{"compound": "rutile (TiO2)", "system": "gold atom occupying a titanium lattice site (Au_Ti), net spin 1 μB at charge 0 and 0 μB at charge -1, in a metastable form at charge 0 and -1", "method": "HISS + one-dimensional multiphonon theory with HSE06 coupling", "remark": "one charge is never the lowest (negative U); depends on the cell's size; a lower state was found; such values missed their lab check badly, and real capture can be far faster", "direct multiphonon electron capture cross-section at 300 K, charge state 0 [cm²]": 9.8e-19}
{"compound": "Zn2SnO4 (P4122) with Mo replacing 12.5% of the Sn atoms, i.e. 1.5×10²¹ Mo atoms per cm³", "system": "periodic array of neutral dopants, at the undoped r2SCAN lattice, no spin-orbit coupling", "method": "HSE06 on r2SCAN geometries", "remark": "not checked against measurements", "magnetic moment per dopant atom [μ_B]": 2, "magnetic moment of the molybdenum atom [μ_B]": 1.71, "magnetic moment on the atoms neighboring Mo [μ_B]": 0.07}